DFT results

r²SCAN+rVV10 gives NiSi(111) on YCo₅(101̄0) a W_sep of 3.95 J m-2, a shortest nearest-neighbor distance across the interface of 2.34 Å and a work function of NiSi minus that of YCo₅ of 0.00 eV. r²SCAN+rVV10 with HSE06 band edges gives a SrTiO₃(100)/As₂Te₃(100) stack a barrier height for holes going from SrTiO₃ to As₂Te₃ of -1.73 eV and a barrier height for electrons going from As₂Te₃ to SrTiO₃ of 0.94 eV. a dielectric-dependent hybrid with spin–orbit coupling gives PbTiO3/Sr0.5Pb0.5HfO3 on KTaO3(001) a barrier height for holes going from PbTiO₃ to Sr₀.₅Pb₀.₅HfO₃ of 0.382 eV, a computed band gap Eg of PbTiO₃ of 2.368 eV and a computed band gap Eg of Sr₀.₅Pb₀.₅HfO₃ of 3.877 eV. r²SCAN+rVV10 predicts that GaP(100) on BaCO₃(101) has a W_sep of 0.72 J m-2, a shortest nearest-neighbor distance across the interface of 1.99 Å and an interface dipole Δ of 2.25 eV. r²SCAN+rVV10 predicts that Dy₂O₃(110) on CsGeI₃(112̄0) has a W_sep of 0.48 J m-2, a shortest nearest-neighbor distance across the interface of 1.79 Å and an interface dipole Δ of -0.73 eV. dielectric-dependent PBE0 predicts that the Mg₀.₉Hf₀.₁O₁.₁/Ge insulator-semiconductor interface (remark: a learned potential made the glass; this method failed its lab check) has a computed energy gap of the insulator of 5.854 eV. r²SCAN+rVV10 predicts that V-terminated V₂AlC(0001) covered by V(110) has a W_sep of 5.72 J m-2, a work of adhesion Wad (at most 2γ_metal) of 5.72 J m-2, a contact angle (CA) of 17 degrees and an interfacial spacing d of 2.18 Å. r²SCAN+rVV10 predicts that Ta₂Se₃(101̄) on Ca₄As₂O(001) has a shortest nearest-neighbor distance across the interface of 2.95 Å and an interface dipole Δ of 1.03 eV. r²SCAN+rVV10 with HSE06 band edges gives a LaFeO₃(001)/CaP(101̄0) stack a barrier height for holes going from LaFeO₃ to CaP of -2.10 eV and a barrier height for electrons going from CaP to LaFeO₃ of 0.53 eV. r²SCAN+rVV10 gives LaGa₂(101̄2) on NdSe₂(100) a shortest nearest-neighbor distance across the interface of 3.18 Å and an interface dipole Δ of -2.24 eV. r²SCAN predicts that an a-SiO₂/largely crystalline HfO₂ stack with a dipole layer of 75% La/25% Sn oxide (remark: a learned potential made the glass) has a ΔVth of -0.511 V, a thickness added by the inserted layer of 2.880 Å and an energy per cation with respect to the bulk crystalline oxide of -0.274 eV. r²SCAN+rVV10 predicts that Ni₂Si(001) on cubic ZrO₂(110) has a shortest nearest-neighbor distance across the interface of 1.75 Å and an interface dipole Δ of 1.86 eV. r²SCAN+rVV10 with HSE06 band edges gives a cubic GaN(110)/BeSiN₂(010) stack a barrier height for holes going from GaN to BeSiN₂ of 0.96 eV and a barrier height for electrons going from BeSiN₂ to GaN of -2.53 eV. r²SCAN+rVV10 with HSE06 band edges gives a film of HoS(100) on monoclinic Ga₂O₃(100) (remark: this method failed a lab check: a barrier's change between two metals on one substrate; 4f levels left out) an n-type Schottky barrier height of -0.24 eV and a p-type Schottky barrier height of 4.40 eV. HSE06 with spin–orbit coupling predicts that the junction between InAsP (P content 56.25%) and InPSb (Sb content 31.25%) on GaSb(001) has a barrier height for holes going from InAs₀.₄₃₇₅P₀.₅₆₂₅ to InP₀.₆₈₇₅Sb₀.₃₁₂₅ of -0.244 eV and a computed band gap Eg of InAs₀.₄₃₇₅P₀.₅₆₂₅ of 0.645 eV. r²SCAN+rVV10 predicts that Ta₂Si(112) on Al₄C₃(0001) has a shortest nearest-neighbor distance across the interface of 2.20 Å and an interface dipole Δ of 0.88 eV.